First-principles data

- tetragonal Y2IrCu in P4/mmm: r²SCAN 4d orbital population per Y atom (occupied states) 2.2, occupied Y 4d band center relative to the Fermi level -2.49 eV, 5d orbital population per Ir atom (occupied states) 8.1, occupied Ir 5d band center relative to the Fermi level -2.54 eV, 3d orbital population per Cu atom (occupied states) 9.7, occupied Cu 3d band center relative to the Fermi level -3.26 eV
- triclinic SrWF6 in P-1: r2SCAN+U elastic stiffness constant C44 59.1 GPa, elastic stiffness constant C55 17.4 GPa, elastic stiffness constant C66 19.1 GPa, elastic stiffness constant C14 -14.7 GPa, elastic stiffness constant C15 -8.4 GPa, elastic stiffness constant C16 5.0 GPa
- monoclinic Ba2CaFeV2F14 in C2/c: r2SCAN+U mean net atomic charge of Ba from Bader analysis 1.77 e, mean net atomic charge of Ca from Bader analysis 1.70 e, mean net atomic charge of Fe from Bader analysis 1.61 e, mean net atomic charge of V from Bader analysis 2.11 e, mean net atomic charge of F from Bader analysis -0.79 e
- orthorhombic ScNiRu in Imma: r²SCAN B0 179 GPa
- RhCuSn4 in I41/amd: r²SCAN NN Cu–Sn separation 2.75 Å, NN Rh–Sn separation 2.76 Å
- InGaGeF6 in P3m1: r2SCAN+rVV10 5s orbital population per In atom (occupied states) 1.8, In 5s-band center vs. VBM (occupied states) -0.75 eV, 5p orbital population per In atom (occupied states) 0.5, In 5p-band center vs. VBM (occupied states) -3.79 eV, 4s orbital population per Ga atom (occupied states) 0.4, Ga 4s-band center vs. VBM (occupied states) -8.05 eV
- hexagonal Ca2Pd6P3 in P-62m: r²SCAN (remark: metallic, and in good metals electrons carry most of the heat) Pugh ratio (K/G) 2.78, speed of longitudinal sound waves 5.02 km/s, transverse sound velocity 2.48 km/s, mean sound velocity vm 2.78 km/s, Debye characteristic temperature 321 K, minimum lattice thermal conductivity 0.83 W/(m·K)
- FeNbN in P4/nmm: r2SCAN with spin–orbit coupling MAE per unit volume -1.31 MJ/m³, magnetocrystalline energy -0.27 meV per magnetic atom, spin magnetisation 0.77 T